Simulation summary

According to RPBE, EuZn2P2 in P-3m1 has a local spin moment on Eu of 6.76 Bohr magnetons. At the r2SCANh level, Eu3Sb4S9 in Pnma shows a local spin moment on Eu of 6.89 Bohr magnetons. At the PBE+D3 level, EuMg2Sb2 in P-3m1 shows a local spin moment on Eu of 6.84 Bohr magnetons. At the HSE06+D3 level, EuB6 (europium boride) in Pm-3m shows a local spin moment on Eu of 6.86 Bohr magnetons. According to optB88-vdW, Eu3In2P4 (europium indium phosphide) in Pnnm has a local spin moment on Eu of 6.74 Bohr magnetons. At the r2SCAN+rVV10 level, filled skutterudite EuOs4Sb12 shows a local spin moment on Eu of 6.85 Bohr magnetons and a local spin moment on Os of 0.14 Bohr magnetons. According to DFT (PBE), rock salt EuTe has a local spin moment on Eu of 6.83 Bohr magnetons. When it is measured, the ordered moment is 6.94 μB (NaCl type, for Eu, extrapolated to 0 K). According to PBE0, EuPd2Si2 in I4/mmm has a local spin moment on Eu of 6.89 Bohr magnetons. According to DFT (PBEsol), EuSe2 (europium selenide) in I4/mcm has a local spin moment on Eu of 6.67 Bohr magnetons. According to DFT (r2SCAN), Eu1 K1 P1 Se4 in P21/m has a local spin moment on Eu of 6.85 Bohr magnetons. At the r2SCAN+rVV10 level, EuBiW2O9 (europium bismuth tungsten oxide) in Pnma shows a local spin moment on Eu of 5.92 Bohr magnetons. According to vdW-DF-cx, Eu1 K2 Se5 Si1 in P21/c has a local spin moment on Eu of 6.74 Bohr magnetons. According to revPBE+D3, rock salt EuSe has a local spin moment on Eu of 6.76 Bohr magnetons. In the lab, EuSe (Fm-3m) shows an ordered moment of 6.96 μB (NaCl type, for Eu, extrapolated to 0 K). At the optB86b-vdW level, EuIr2Si2 (europium iridium silicide) in I4/mmm shows a local spin moment on Eu of 6.60 Bohr magnetons. At the BLYP level, Eu9MgB20O41S2 in P63/m shows a local spin moment on Eu of 6.36 Bohr magnetons. According to DFT (LDA), Eu3Fe5O12 (europium iron oxide) in Ia-3d has a local spin moment on Eu of 6.15 Bohr magnetons and a local spin moment on Fe of 2.83 Bohr magnetons. According to DFT (LDA), EuMnO3 in Pnma has a local spin moment on Eu of 6.21 Bohr magnetons and a local spin moment on Mn of 2.21 Bohr magnetons. At the PBE+D3 level, EuAuSb (europium gold antimonide) in P63/mmc shows a local spin moment on Eu of 6.83 Bohr magnetons. According to r2SCAN+rVV10, BaEu2ZnO5 in Pnma has a local spin moment on Eu of 5.97 Bohr magnetons. According to rev-vdW-DF2, LiEuPSe4 in Ama2 has a local spin moment on Eu of 6.74 Bohr magnetons. According to HSEsol, EuCd2P2 (europium cadmium phosphide) in P-3m1 has a local spin moment on Eu of 6.89 Bohr magnetons. At the r2SCAN0 level, EuCdGeSe4 in Ama2 shows a local spin moment on Eu of 6.96 Bohr magnetons. According to r2SCAN+D4, Eu1 Ge1 K1 S4 in P21 has a local spin moment on Eu of 6.35 Bohr magnetons. According to BLYP, EuIrGe3 (europium iridium germanide) in I4mm has a local spin moment on Eu of 6.76 Bohr magnetons.